NaTiVS4 in Cm, #8 by r²SCAN -> formation energy per atom -1.42 eV per atom
Pd4Pt3Ag in C2/m by r²SCAN -> formation energy per atom -0.01 eV per atom
CsPd2Cl8 in P2/m, #10 by r2SCAN+rVV10 -> formation energy per atom -0.92 eV per atom
Ca2Pd4InSn in P-3m1, #164 by r²SCAN -> formation energy per atom -0.74 eV per atom
CsCo2P2 in I4/mmm, #139 by r²SCAN -> formation energy per atom -0.57 eV per atom
La5Y3P8 in R-3m, #166 by r2SCAN+rVV10 -> formation energy per atom -1.82 eV per atom
MnTi2(PO4)3 in R-3c by r2SCAN+U -> formation energy per atom -2.76 eV per atom
CaAu2P in Cm by r²SCAN -> formation energy per atom -0.68 eV per atom
Ti2RhIr in Cmmm by r²SCAN -> formation energy per atom -0.87 eV per atom
AcGaAlH in P3m1, #156 by r²SCAN -> formation energy per atom -0.64 eV per atom
Ag2ScZr2S6 in P-31m by r²SCAN -> formation energy per atom -1.44 eV per atom
CaMgCrO4F in C2/c by r2SCAN+U -> formation energy per atom -2.84 eV per atom